When Ca/Ti co-substituted AlN in the layered hexagonal phase, kept flat, with cation-site fractions of 8.33% and 8.33%, respectively (clamped to the wurtzite phase's (0001) plane at 0% biaxial strain, one quasi-random Al40Ca4Ti4N48 cell) is calculated with r2SCAN+rVV10, the effective coordination number of aluminum is 3.5, the average bond length of Al is 1.836 Å, the effective coordination number of calcium is 4.5, the average bond length of Ca is 2.144 Å, the effective coordination number of titanium is 4.2 and the average bond length of Ti is 1.920 Å.
When rock salt AlN with Ti on 2.08% of the cation sites and C on 2.08% of the anion sites (stress-free, one quasi-random Al47TiCN47 cell) is calculated with r2SCAN+rVV10, the effective coordination number of aluminum is 6.0, the average bond length of Al is 2.021 Å, the effective coordination number of titanium is 5.7, the average bond length of Ti is 2.045 Å, the effective coordination number of nitrogen is 6.0 and the average bond length of N is 2.022 Å.